{"compound": "Cu2GaO4Sc", "space_group": "C2/m", "method": "DFT-PBEsol", "lowest zone-centre optic mode frequency (negative when imaginary) [cm^-1]": 75.34, "average electronic part of the relative permittivity": 6.097, "zero-frequency electronic refractive index (directional average)": 2.469}
{"compound": "ordered ZnSe0.5Te0.5", "space_group": "R3m", "system": "biaxially strained by +1.5% in the (0001) plane", "method": "PBEsol+D3(BJ)", "lowest zone-centre optic mode frequency (negative when imaginary) [cm^-1]": 43.41}
{"compound": "Mn2CoNi", "space_group": "P4/mmm", "method": "PET-OMat-S (machine-learned potential)", "lowest zone-centre optic mode frequency (negative when imaginary) [cm^-1]": 183.1}
{"compound": "HfSi4W", "space_group": "P2/c", "method": "MACE-MPA-0 (machine-learned potential)", "lowest zone-centre optic mode frequency (negative when imaginary) [cm^-1]": 90.52}
{"compound": "PtO", "space_group": "P42/mmc", "system": "on the lattice of PdO", "method": "PET-MAD-S 1.6+D3(BJ) (machine-learned potential)", "lowest zone-centre optic mode frequency (negative when imaginary) [cm^-1]": 150.6}
{"compound": "Al2GePt9", "space_group": "P-3m1", "method": "SevenNet-l3i5 (machine-learned potential)", "lowest zone-centre optic mode frequency (negative when imaginary) [cm^-1]": -44.21}
{"compound": "GaGeS4Sb", "space_group": "I-4m2", "method": "MACE-MPA-0 (machine-learned potential)", "lowest zone-centre optic mode frequency (negative when imaginary) [cm^-1]": -132.6}
{"compound": "fluorite-type PtSn2", "method": "DFT (LDA)", "lowest zone-centre optic mode frequency (negative when imaginary) [cm^-1]": 133.5}
{"compound": "nitratine (NaNO3)", "space_group": "R-3c", "system": "+1.5% biaxial strain in the (0001) plane, other dimensions held", "method": "DFT-PBEsol", "lowest zone-centre optic mode frequency (negative when imaginary) [cm^-1]": 70.75, "average electronic part of the relative permittivity": 2.252, "zero-frequency electronic refractive index (directional average)": 1.501, "refractive index difference ne − no": -0.228, "experiment": "unstrained NaNO3 (nitratine, R-3c): refractive index = 1.5 (at 589 nm, mean refractive index); unstrained NaNO3 (soda-niter, R-3c): size of the birefringence = 0.251 (single crystal, at 589 nm)"}
{"compound": "w-BN", "space_group": "P63mc", "system": "biaxially strained by -2.25% in the (0001) plane", "method": "GFN1-xTB (tight binding)", "lowest zone-centre optic mode frequency (negative when imaginary) [cm^-1]": 460.7}
{"compound": "ordered CoNiGe0.75Si1.25", "space_group": "Pm", "method": "MACE-MPA-0 (machine-learned potential)", "lowest zone-centre optic mode frequency (negative when imaginary) [cm^-1]": 111.8}
{"compound": "Cu6NbTi", "space_group": "Pmm2", "method": "PET-OMAD-S (machine-learned potential)", "lowest zone-centre optic mode frequency (negative when imaginary) [cm^-1]": 95.72}
{"compound": "O2Sn", "space_group": "P42/nmc", "method": "DFT-PBEsol", "lowest zone-centre optic mode frequency (negative when imaginary) [cm^-1]": -30.40}
{"compound": "C2SiZr", "space_group": "R3m", "system": "biaxially strained by +1.5% in the (0001) plane", "method": "DFT-PBE", "lowest zone-centre optic mode frequency (negative when imaginary) [cm^-1]": 142.0}
{"compound": "HfO8Sn3", "space_group": "C2/m", "method": "SevenNet-l3i5 (machine-learned potential)", "lowest zone-centre optic mode frequency (negative when imaginary) [cm^-1]": 99.28}
{"compound": "Pb3Si3V10", "space_group": "P-62m", "method": "SevenNet-0 (machine-learned potential)", "lowest zone-centre optic mode frequency (negative when imaginary) [cm^-1]": -71.19}
{"compound": "GeSb2Se2Te2", "space_group": "I-4m2", "method": "PET-OMAD-S (machine-learned potential)", "lowest zone-centre optic mode frequency (negative when imaginary) [cm^-1]": -97.95}
{"compound": "Cd2SeTe", "space_group": "R3m", "method": "DFT-PBEsol", "lowest zone-centre optic mode frequency (negative when imaginary) [cm^-1]": 29.29}
{"compound": "ordered PbS0.125Se0.875", "space_group": "Pmmm", "method": "DFT (LDA)", "lowest zone-centre optic mode frequency (negative when imaginary) [cm^-1]": 29.37}
{"compound": "Al2BaHfO6", "space_group": "R32", "method": "DFT-PBEsol", "lowest zone-centre optic mode frequency (negative when imaginary) [cm^-1]": -238.5, "average electronic part of the relative permittivity": 4.735, "zero-frequency electronic refractive index (directional average)": 2.176, "refractive index difference ne − no": 0.016}
{"compound": "Al2CuIr", "space_group": "P4/mmm", "method": "SevenNet-0 (machine-learned potential)", "lowest zone-centre optic mode frequency (negative when imaginary) [cm^-1]": 17.82}
{"compound": "Bi2LaLi3", "space_group": "P-3m1", "system": "biaxially strained by +1% in the (0001) plane", "method": "DFT-PBEsol", "lowest zone-centre optic mode frequency (negative when imaginary) [cm^-1]": 63.41}
{"compound": "Sn3SiO8", "space_group": "R-3", "system": "+0.8% biaxial strain in the (0001) plane", "method": "DFT-PBEsol", "lowest zone-centre optic mode frequency (negative when imaginary) [cm^-1]": 92.27}
{"compound": "CuLi2Sb", "space_group": "F-43m", "system": "biaxially strained by -1% in the (001) plane", "method": "DFT-PBEsol", "lowest zone-centre optic mode frequency (negative when imaginary) [cm^-1]": 132.6}